1. amorphous oxide with a metal composition of In:Ga:Zn = 5:1:3, O atom (bonded to 3 In; 2.99 Å from the defect) at interstitial H (charge -1; as H on metal; nearest metals Zn at 1.7 Å, In at 1.8 Å, Zn at 2.6 Å, Zn at 3.1 Å and Ga at 3.2 Å): DFT (r2SCAN) (remark: not checked against measurements; a learned potential made the glass; usually not the lowest form at this charge; without the cell's charged background, about 0.2 eV higher per unit of positive charge; with the core hole its sign may differ) initial-state O 1s binding-energy shift (relative to its element's mean in the defect-free film) -0.36 eV, initial-state O 1s binding-energy shift (relative to the same atom without the defect) 0.00 eV
2. amorphous In-Ga-Zn oxide (In:Ga:Zn = 3:1:1), O atom (of a hydroxyl; neighbours In at 2.16 Å (which has 5 O), In at 2.27 Å (6 O); H at 0.980 Å; 0.98 Å from the defect) at interstitial H (charge -1; as a hydroxyl; nearest metals In at 2.7 Å, In at 2.7 Å, In at 2.9 Å, In at 3.0 Å and Ga at 3.0 Å): DFT (r2SCAN) (remark: not checked against measurements; a learned potential made the glass; metals trap two of the electrons, and in HSE06 such forms are almost never as stable as charge +1; without the cell's charged background, about 0.2 eV higher per unit of positive charge; with the core hole its sign may differ) initial-state O 1s binding-energy shift (relative to its element's mean in the defect-free film) 0.58 eV, initial-state O 1s binding-energy shift (relative to the same atom without the defect) 0.96 eV
3. low-density amorphous InGaZnO$_{4}$ (5.53 g/cm³), O atom (bonded to 1 In and 2 Ga; 2.65 Å from the defect) at an O vacancy holding one H (charge +1; as H on metal; the missing O was bonded to 2 In and 1 Ga; nearest metals Ga at 2.0 Å, In at 2.1 Å, In at 2.7 Å, Ga at 3.0 Å and Zn at 3.3 Å): DFT (r2SCAN) (remark: not checked against measurements; a learned potential made the glass; without the cell's charged background, about 0.2 eV higher per unit of positive charge; with the core hole its sign may differ) initial-state O 1s binding-energy shift (relative to its element's mean in the defect-free film) 0.68 eV, initial-state O 1s binding-energy shift (relative to the same atom without the defect) 0.34 eV
4. amorphous oxide with a metal composition of In:Ga:Zn = 1:3:2, O atom (bonded to 2 Ga and 1 Zn; 2.72 Å from the defect) at interstitial H (charge +1; as a hydroxyl; nearest metals Ga at 2.3 Å, Zn at 2.4 Å, Zn at 2.7 Å, Zn at 2.7 Å and Ga at 3.2 Å): DFT (r2SCAN) (remark: not checked against measurements; a learned potential made the glass; without the cell's charged background, about 0.2 eV higher per unit of positive charge; with the core hole its sign may differ) initial-state O 1s binding-energy shift (relative to its element's mean in the defect-free film) 0.28 eV, initial-state O 1s binding-energy shift (relative to the same atom without the defect) 0.22 eV
5. amorphous oxide with a metal composition of In:Ga:Zn = 1:1:4, O atom (bonded to 1 In, 1 Ga and 2 Zn; 2.72 Å from the defect) at interstitial H (charge -1; as H on metal; nearest metals Zn at 1.6 Å, Zn at 2.0 Å, Zn at 2.5 Å, Zn at 2.7 Å and Zn at 3.1 Å): DFT (r2SCAN) (remark: not checked against measurements; a learned potential made the glass; usually not the lowest form at this charge; without the cell's charged background, about 0.2 eV higher per unit of positive charge; with the core hole its sign may differ) initial-state O 1s binding-energy shift (relative to its element's mean in the defect-free film) 0.27 eV, initial-state O 1s binding-energy shift (relative to the same atom without the defect) -0.11 eV
6. amorphous oxide with a metal composition of In:Ga:Zn = 4:2:3, O atom (bonded to 1 In, 1 Ga and 1 Zn; 4.00 Å from the defect) at interstitial H (charge -1; as a hydroxyl; nearest metals In at 2.3 Å, In at 2.5 Å, Zn at 2.5 Å, In at 2.6 Å and In at 2.8 Å): DFT (r2SCAN) (remark: not checked against measurements; a learned potential made the glass; metals trap two of the electrons, and in HSE06 such forms are almost never as stable as charge +1; without the cell's charged background, about 0.2 eV higher per unit of positive charge; with the core hole its sign may differ) initial-state O 1s binding-energy shift (relative to its element's mean in the defect-free film) -0.26 eV, initial-state O 1s binding-energy shift (relative to the same atom without the defect) 0.16 eV
7. amorphous In-Ga mixed oxide with a molar In-to-Ga ratio of 1:5, O atom (bonded to 3 Ga; 2.45 Å from the defect) at an O vacancy (charge 0; the missing O was bonded to 2 In and 2 Ga; nearest metals In at 2.0 Å, In at 2.0 Å, Ga at 2.1 Å, Ga at 2.5 Å and Ga at 3.1 Å): DFT (r2SCAN) (remark: not checked against measurements; a learned potential made the glass; with the core hole its sign may differ) initial-state O 1s binding-energy shift (relative to its element's mean in the defect-free film) 0.50 eV, initial-state O 1s binding-energy shift (relative to the same atom without the defect) 0.45 eV
8. amorphous Ga2O3, O atom (bonded to 3 Ga; 3.30 Å from the defect) at an O vacancy (charge 0; the missing O was bonded to 3 Ga; nearest metals Ga at 1.3 Å, Ga at 1.7 Å, Ga at 3.0 Å, Ga at 3.2 Å and Ga at 3.3 Å): DFT (r2SCAN) (remark: not checked against measurements; a learned potential made the glass; includes a lasting rearrangement of the glass; with the core hole its sign may differ) initial-state O 1s binding-energy shift (relative to its element's mean in the defect-free film) -0.27 eV, initial-state O 1s binding-energy shift (relative to the same atom without the defect) -0.32 eV
9. amorphous In-Ga mixed oxide with a molar In-to-Ga ratio of 3:1, O atom (bonded to 4 In; 2.44 Å from the defect) at interstitial H (charge -1; as a hydroxyl; nearest metals In at 2.6 Å, Ga at 2.6 Å, In at 2.8 Å, In at 2.8 Å and In at 3.1 Å): DFT (r2SCAN) (remark: not checked against measurements; a learned potential made the glass; it may ionize in a larger cell; metals trap two of the electrons, and in HSE06 such forms are almost never as stable as charge +1; includes a lasting rearrangement of the glass; without the cell's charged background, about 0.2 eV higher per unit of positive charge; with the core hole its sign may differ) initial-state O 1s binding-energy shift (relative to its element's mean in the defect-free film) 0.13 eV, initial-state O 1s binding-energy shift (relative to the same atom without the defect) 0.22 eV
10. amorphous In-Ga-Zn oxide (In:Ga:Zn = 1:3:6), O atom (bonded to 2 In and 2 Zn; 3.18 Å from the defect) at interstitial H (charge -1; as a hydroxyl; nearest metals Zn at 2.4 Å, Zn at 2.4 Å, Zn at 2.6 Å, Zn at 2.7 Å and In at 2.7 Å): DFT (r2SCAN) (remark: not checked against measurements; a learned potential made the glass; it may ionize in a larger cell; metals trap two of the electrons, and in HSE06 such forms are almost never as stable as charge +1; without the cell's charged background, about 0.2 eV higher per unit of positive charge; with the core hole its sign may differ) initial-state O 1s binding-energy shift (relative to its element's mean in the defect-free film) -0.21 eV, initial-state O 1s binding-energy shift (relative to the same atom without the defect) -0.14 eV
11. amorphous oxide with a metal composition of In:Ga:Zn = 2:1:1, O atom (bonded to 1 In, 1 Ga and 2 Zn; 2.91 Å from the defect) at an O vacancy (charge 0; the missing O was bonded to 1 Ga and 2 Zn; nearest metals Ga at 1.6 Å, Zn at 1.6 Å, Zn at 2.8 Å, Zn at 3.0 Å and Zn at 3.3 Å): DFT (r2SCAN) (remark: not checked against measurements; a learned potential made the glass; with the core hole its sign may differ) initial-state O 1s binding-energy shift (relative to its element's mean in the defect-free film) 0.42 eV, initial-state O 1s binding-energy shift (relative to the same atom without the defect) -0.02 eV
12. amorphous oxide with a metal composition of In:Ga:Zn = 3:2:1, O atom (of a hydroxyl; neighbours Ga at 1.89 Å (which has 3 O), In at 2.13 Å (6 O); H at 1.008 Å; 1.01 Å from the defect) at an O vacancy holding two H (charge +2; as one H on metal and a hydroxyl; the missing O was bonded to 2 In, 1 Ga and 1 Zn; nearest metals Ga at 1.9 Å, Zn at 2.4 Å, In at 2.7 Å, In at 3.0 Å and In at 3.7 Å): DFT (r2SCAN) (remark: not checked against measurements; a learned potential made the glass; without the cell's charged background, about 0.2 eV higher per unit of positive charge; with the core hole its sign may differ) initial-state O 1s binding-energy shift (relative to its element's mean in the defect-free film) 0.96 eV, initial-state O 1s binding-energy shift (relative to the same atom without the defect) 1.30 eV